Computed values

When an In atom (bonded to 4 O and 1 H; to 4 O without the defect; 1.97 Å from the defect) at an O vacancy holding two H (charge 0; as two H on metals; the missing O was bonded to 2 In and 2 Ga; nearest metals Ga at 1.8 Å, In at 2.1 Å, Ga at 2.4 Å, In at 2.5 Å and In at 3.6 Å) in InGaZnO4 (amorphous, quench rate = 270 K/ps) is calculated with r²SCAN (remark: such values missed their lab check, which had only other elements; a learned potential made the glass), the quadrupole coupling C_Q of ¹¹⁵In is -82 MHz and the field-gradient asymmetry η is 0.64.